Computed values

* ZnBe2Se3 (Imm2): r²SCAN+rVV10 compression modulus 76 GPa
* Cd₂In₂Se₅ (P2₁, #4): r²SCAN+rVV10 mean atomic volume 28.4 Å^3/atom
* InAlN₂ (Pna2₁, #33): DD-RSH-CAM with spin-orbit coupling theoretical energy gap 3.18 eV [lab value: Al0.5In0.5N (alloy, wurtzite, P63mc): optical gap = 2.56 eV (film, sputtered on sapphire, degenerate n-type 10^20-10^21 cm-3, Burstein-Moss shifted)]
* HfZrNi₂ (Pmma, #51): r2SCAN ρ_calc 9.88 g/cm³, signed distance to the hull of all other phases (positive above) 0 meV/atom, cohesion energy 5.82 eV/atom, total DOS at the Fermi energy 0.52 per eV per atom
* Co₂ZnGa₄Ge(111̄) (P2, #3): r2SCAN r2SCAN-calculated energy of nondissociative adsorption of H₂ -0.42 eV
* BaCuScTe₃ (Cmcm, #63): r2SCAN theoretical energy gap 0.48 eV
* MgGe4Se5 (R-3m): HSE06 theoretical energy gap 0.55 eV
* W₁₀FeAl (P3m1, #156): r2SCAN shear modulus μ 124 GPa, Young's modulus (Y) 323 GPa